Calculated properties

the reaction Ru(tmm)(CO)3* + O* → Ru(CH2C(CH)CH2)(CO)3* + OH* on Ru(0001) precovered with 10.1 O per nm², 1.59 nm² cell, tmm: trimethylenemethane
functional: rev-vdW-DF2
stretched C-H bond length in the TS geometry (bond breaking): 1.48 Å
length of the forming H-O bond in the transition state: 1.14 Å
ν_imag of the transition state (magnitude, slab frozen): 1026 1/cm
net Bader charge on the adsorbate in the activated complex: -0.72 e
ΔE_ZPE‡ for the forward reaction: -0.16 eV